1. AgScSe2 (P212121, no. 19): r²SCAN effective mass of electrons along the crystallographic a axis 0.57 mₑ, electron effective mass along [001] 4.3 mₑ, electron effective mass m_e* along the b direction 5.3 mₑ
2. Y3VO6 (Cmc21): r2SCAN+U effective mass of electrons along the crystallographic a axis 14 mₑ, electron effective mass along [001] 18 mₑ
3. Cd2UOsO8 (Cmmm, no. 65): r²SCAN effective mass of electrons along the crystallographic a axis 2.0 mₑ, electron effective mass m_e* along the b direction 3.2 mₑ, electron effective mass along [001] 3.9 mₑ
4. Mn2O(BO3) (P21/c, no. 14): r2SCAN+U electron effective mass m_e* at 6° from the (001) normal 6.9 mₑ, effective mass m_n* for electrons 6° away from the a axis 16 mₑ, electron effective mass m_e* along the b direction 34 mₑ
5. K2MoCl2F4 (C2/m): r2SCAN+U electron effective mass m_e* along the b direction 7.2 mₑ
6. HgBeS2 (I-42d, no. 122): r²SCAN electron effective mass in the ab plane 0.24 mₑ, electron effective mass along [001] 0.32 mₑ
7. HgZnNi2F8 (Cmmm, no. 65): r2SCAN+U electron effective mass m_e* along the b direction 0.51 mₑ, electron effective mass along [001] 0.54 mₑ, effective mass of electrons along the crystallographic a axis 0.59 mₑ
8. gallium(II) sulfide (GaS) (Pnnm, no. 58): r²SCAN electron effective mass m_e* along the b direction 0.50 mₑ, electron effective mass along [001] 0.83 mₑ, effective mass of electrons along the crystallographic a axis 1.0 mₑ
9. In11Sb3O24 (P1, no. 1): r²SCAN m_e* (12° from [011]) 0.22 mₑ, effective electron mass m*_e (⊥ to that direction) 0.21 mₑ
10. Ce(CN2)F (Cmcm, no. 63): r²SCAN electron effective mass along [001] 26 mₑ, electron effective mass m_e* along the b direction 31 mₑ, effective mass of electrons along the crystallographic a axis 49 mₑ
11. MnSb3(PO4)6 (P1, no. 1): r2SCAN+U electron effective mass along [001] 10 mₑ, effective mass of electrons along the crystallographic a axis 39 mₑ
12. Tl3Bi2SbTe6 (C2/m, no. 12): r2SCAN+rVV10 electron effective mass m_e* at 2° from the (001) normal 0.21 mₑ, effective electron mass m*_e (⊥ to that direction) 0.13 mₑ
13. K2CaAs2O7 (P21/c): r²SCAN effective mass of electrons along the ab-plane normal 0.52 mₑ, electron effective mass m_e* along the b direction 0.53 mₑ, effective mass of electrons along the crystallographic a axis 0.54 mₑ
14. Er2O2Se (P-3m1): r²SCAN electron effective mass in the ab plane 0.58 mₑ, electron effective mass along [001] 0.77 mₑ
15. Ba5Te4Se (Immm): r2SCAN+rVV10 electron effective mass m_e* along the b direction 0.37 mₑ, effective mass of electrons along the crystallographic a axis 0.41 mₑ, electron effective mass along [001] 0.50 mₑ
16. BiAsSe3 (P21/m, no. 11): r2SCAN+rVV10 electron effective mass m_e* at 10° from c 0.17 mₑ, electron effective mass m_e* along the b direction 0.70 mₑ, electron effective mass m* along a direction tilted 10° from the reciprocal axis a* 0.93 mₑ
17. Zn4TeSe3 (R3m): r2SCAN+rVV10 electron effective mass in the ab plane 0.13 mₑ, electron effective mass along [001] 0.13 mₑ
18. LiSc2NbN4 (Fmm2, no. 42): r²SCAN effective mass of electrons along the crystallographic a axis 0.40 mₑ, electron effective mass along [001] 0.42 mₑ, electron effective mass m_e* along the b direction 6.4 mₑ
19. CaAu2GeS4 (I222, no. 23): r2SCAN+rVV10 electron effective mass m_e* along the b direction 0.23 mₑ, effective mass of electrons along the crystallographic a axis 0.28 mₑ, electron effective mass along [001] 0.58 mₑ
20. Ag2P2O7 (C2/m): r²SCAN electron effective mass m_e* along the b direction 4.4 mₑ, electron effective mass m_e* at 25° from the (001) normal 6.8 mₑ, effective mass m_n* for electrons 25° away from the a axis 28 mₑ
21. neodymium tantalate (NdTaO4) (P2/c, no. 13): r²SCAN m_e* (4° from [10−1]) 1.1 mₑ, m_e* (6° from [101]) 1.9 mₑ, electron effective mass m_e* along the b direction 2.0 mₑ
22. CaBi15Ti12O48 (P1): r²SCAN m_e* (8° from [110]) 3.1 mₑ, m_e* (29° from [1−10]) 5.8 mₑ
23. Ba2CoTeO6 (C2/m, no. 12): r2SCAN+U electron effective mass m_e* at 4° from the (001) normal 0.61 mₑ, effective electron mass m*_e (⊥ to that direction) 0.42 mₑ
24. NiGaBO4 (Cmcm, no. 63): r2SCAN+U electron effective mass along [001] 0.31 mₑ, electron effective mass m_e* along the b direction 0.45 mₑ, effective mass of electrons along the crystallographic a axis 0.51 mₑ